DFT results

Compound	Case	Theory	Remark	Log10 of the uptake rate on W(110) over that on SiO2 (250 °C)
W(110) (clean) vs. a-SiO2 (4.1 OH nm⁻²)	initial uptake of WCl5 after the inhibitor bis(dimethylamino)dimethylsilane (100 Pa; a full layer wherever it stays), at 10 Pa precursor	transition-state theory on r2SCAN+rVV10 (no better than guessing on published processes)	this method missed its lab check on sticking probabilities; first steps on ideal surfaces, not a film's selectivity; one patch of a glass that a learned potential made; the slab has a lower form; this approach missed its lab check on selectivity; uptake on W(110) is rough	5.2